First-principles data

| formula | case | theory | remark | result |
|---|---|---|---|---|
| NH3* + Cl* -> NH2* + HCl* step on the Si-terminated tetragonal MoSi2(112) slab | - | harmonic transition-state theory on optB88-vdW//rev-vdW-DF2 | the same calculation in rev-vdW-DF2 missed its lab check on barriers; a lower minimum lies just before the saddle | log10 of the forward reaction rate per site in s⁻¹ at unit coverages and 200 °C 3.3; log10 of the forward reaction rate per site in s⁻¹ at unit coverages and 300 °C 5.2; log10 of the forward reaction rate per site in s⁻¹ at unit coverages and 400 °C 6.6 |
| surface reaction CH3CH2OH_ads → CH2CH2OH_ads + H_ads on single-crystal Ir(111) | - | harmonic transition-state theory on r2SCAN+rVV10//rev-vdW-DF2 | the same calculation in rev-vdW-DF2 missed its lab check on barriers | log10 of the forward rate constant in s⁻¹ at 200 °C 7.2; log10 of the forward rate constant in s⁻¹ at 300 °C 8.0; log10 of the forward rate constant in s⁻¹ at 400 °C 8.6; 300 °C reverse rate constant per site at unit coverages, log10(k/s⁻¹) 5.3; log10 of the reaction probability per gas-surface collision at 300 °C -0.4 |
| reaction Mo((CH3)3CN)(N(CH3)2)2* → Mo(N(CH3)2)2* + (CH3)3CN* on Mo/N-terminated β-Mo2N(001) | - | harmonic transition-state theory on rev-vdW-DF2 | this method missed its lab check on barriers; the program warned about an electronic state; the barrier may be too low, as DFT didn't follow the whole path | log10 of the forward rate constant in s⁻¹ at 200 °C 1.7; log10 of the forward rate constant in s⁻¹ at 300 °C 3.7; log10 of the forward rate constant in s⁻¹ at 400 °C 5.1; 300 °C reverse rate constant per site at unit coverages, log10(k/s⁻¹) 2.4 |
| CO* dissociation to C* and O* on Mo(110) at a precoverage of 12.5 CO nm⁻² | slab area 1.12 × 10⁻¹⁴ cm² per cell | harmonic transition-state theory on r2SCAN+rVV10//rev-vdW-DF2 | the same calculation in rev-vdW-DF2 missed its lab check on clean surfaces' barriers; the barrier may be too high, as the path starts above the reactants' lowest state | log10 of the forward rate constant in s⁻¹ at 200 °C -5.5; log10 of the forward rate constant in s⁻¹ at 300 °C -2.4; log10 of the forward rate constant in s⁻¹ at 400 °C -0.2; 300 °C reverse rate constant per site at unit coverages, log10(k/s⁻¹) -11.4; log10(sr) at 300 °C, with sr the reactive sticking coefficient without blocking by the layer -5.7 |
| the reaction SiHF2* → SiF2* + H* on Ni-terminated δ-Ni2Si(100) (axes b < a < c) | - | harmonic transition-state theory on RPBE//rev-vdW-DF2 | - | log10 of the forward rate constant in s⁻¹ at 200 °C 10.0; log10 of the forward rate constant in s⁻¹ at 300 °C 10.7; log10 of the forward rate constant in s⁻¹ at 400 °C 11.2 |
| SiO* + * → O* + Si* on Rh(211), with * a surface site | - | harmonic transition-state theory on r2SCAN+rVV10//rev-vdW-DF2 | the same calculation in rev-vdW-DF2 missed its lab check on barriers; the slab's lower magnetic state isn't used | log10 of the forward rate constant in s⁻¹ at 200 °C -3.7; log10 of the forward rate constant in s⁻¹ at 300 °C -0.8; log10 of the forward rate constant in s⁻¹ at 400 °C 1.2; 300 °C reverse rate constant per site at unit coverages, log10(k/s⁻¹) 2.2; log10 of the reaction probability per gas-surface collision at 300 °C 0.0 |
| CH2CHC_ads → CHCHC_ads + H_ads on silicon-terminated TiSi2(111) with the C54 structure | - | harmonic transition-state theory on rev-vdW-DF2 | this method missed its lab check on barriers | log10 of the forward rate constant in s⁻¹ at 200 °C 6.0; log10 of the forward rate constant in s⁻¹ at 300 °C 7.3; log10 of the forward rate constant in s⁻¹ at 400 °C 8.1; 300 °C reverse rate constant per site at unit coverages, log10(k/s⁻¹) 6.1 |
| surface reaction CH3C(C)CHC(ads) + O(ads) → CH2C(C)CHC(ads) + OH(ads) on Ru(0001) | - | harmonic transition-state theory on RPBE//rev-vdW-DF2 | - | log10 of the forward reaction rate per site in s⁻¹ at unit coverages and 200 °C -3.2; log10 of the forward reaction rate per site in s⁻¹ at unit coverages and 300 °C -0.4; log10 of the forward reaction rate per site in s⁻¹ at unit coverages and 400 °C 1.5; 300 °C reverse rate constant per site at unit coverages, log10(k/s⁻¹) 6.8 |
| loss of one H atom from adsorbed CHC to the Ni/Si-terminated NiSi(111) surface, leaving C2* and H* | - | harmonic transition-state theory on rev-vdW-DF2 | this method missed its lab check on barriers; the surface itself rearranges | log10 of the forward rate constant in s⁻¹ at 200 °C 4.4; log10 of the forward rate constant in s⁻¹ at 300 °C 6.0; log10 of the forward rate constant in s⁻¹ at 400 °C 7.2; 300 °C reverse rate constant per site at unit coverages, log10(k/s⁻¹) 5.1 |
| the reaction Zn(Me-amd)* → Zn* + Me-amd* on Cu(111) | Me-amd: N,N'-dimethylacetamidinate | harmonic transition-state theory on RPBE//rev-vdW-DF2 | the saddle has no imaginary mode on a rigid slab | log10 of the forward rate constant in s⁻¹ at 200 °C 8.2; log10 of the forward rate constant in s⁻¹ at 300 °C 8.9; log10 of the forward rate constant in s⁻¹ at 400 °C 9.4; 300 °C reverse rate constant per site at unit coverages, log10(k/s⁻¹) 10.5 |
| the reaction PtCl2(CO)* → PtCl(CO)* + Cl* on Si-terminated PtSi(011) (axes b < a < c) | - | harmonic transition-state theory on rev-vdW-DF2 | this method missed its lab check on barriers; the saddle is mainly another motion than the bond's breaking; further bonds break past the saddle | log10 of the forward rate constant in s⁻¹ at 200 °C 12.2; log10 of the forward rate constant in s⁻¹ at 300 °C 12.2; log10 of the forward rate constant in s⁻¹ at 400 °C 12.3; 300 °C reverse rate constant per site at unit coverages, log10(k/s⁻¹) 1.1 |
| surface reaction CHC(ads) + O(ads) → C2(ads) + OH(ads) on W(110) | - | harmonic transition-state theory on rev-vdW-DF2 | this method missed its lab check on barriers | log10 of the forward reaction rate per site in s⁻¹ at unit coverages and 200 °C -5.1; log10 of the forward reaction rate per site in s⁻¹ at unit coverages and 300 °C -1.9; log10 of the forward reaction rate per site in s⁻¹ at unit coverages and 400 °C 0.4; 300 °C reverse rate constant per site at unit coverages, log10(k/s⁻¹) 8.0 |
| surface reaction Ti(HBr)NBr_ads → TiNBr_ads + HBr_ads at the N/Ti-terminated (100) surface of TiN | - | harmonic transition-state theory on optB88-vdW//rev-vdW-DF2 | the same calculation in rev-vdW-DF2 missed its lab check on barriers; freeing the products takes more than this barrier; the barrier may be far too high, as the path may not begin at the reactant's lowest pose; only an estimate, as no saddle converged; a reactant or product has no intact minimum | log10 of the forward rate constant in s⁻¹ at 200 °C 9.9; log10 of the forward rate constant in s⁻¹ at 300 °C 10.3; log10 of the forward rate constant in s⁻¹ at 400 °C 10.6 |
| Ir(CH3)(CO)3* + H* → Ir(CO)3* + CH4* on IrAl(110) (Al/Ir termination) | - | harmonic transition-state theory on optB88-vdW//rev-vdW-DF2 | the same calculation in rev-vdW-DF2 missed its lab check on barriers | log10 of the forward reaction rate per site in s⁻¹ at unit coverages and 200 °C 2.2; log10 of the forward reaction rate per site in s⁻¹ at unit coverages and 300 °C 4.1; log10 of the forward reaction rate per site in s⁻¹ at unit coverages and 400 °C 5.4; 300 °C reverse rate constant per site at unit coverages, log10(k/s⁻¹) 0.8 |
| surface step Ti(CH3)Cl2* + AlH3Cl* → TiH(CH3)Cl2* + AlH2Cl* on the aluminum-terminated (110) face of Al3Ti | - | harmonic transition-state theory on rev-vdW-DF2 | this method missed its lab check on barriers | log10 of the forward reaction rate per site in s⁻¹ at unit coverages and 200 °C 10.1; log10 of the forward reaction rate per site in s⁻¹ at unit coverages and 300 °C 10.6; log10 of the forward reaction rate per site in s⁻¹ at unit coverages and 400 °C 10.9; 300 °C reverse rate constant per site at unit coverages, log10(k/s⁻¹) 6.9 |
| NH2* + O* → NH* + OH* on NiAl(110) (Al/Ni termination) | - | harmonic transition-state theory on r2SCAN+rVV10//rev-vdW-DF2 | the same calculation in rev-vdW-DF2 missed its lab check on barriers; a lower minimum lies just before the saddle | log10 of the forward reaction rate per site in s⁻¹ at unit coverages and 200 °C 3.7; log10 of the forward reaction rate per site in s⁻¹ at unit coverages and 300 °C 5.3; log10 of the forward reaction rate per site in s⁻¹ at unit coverages and 400 °C 6.4 |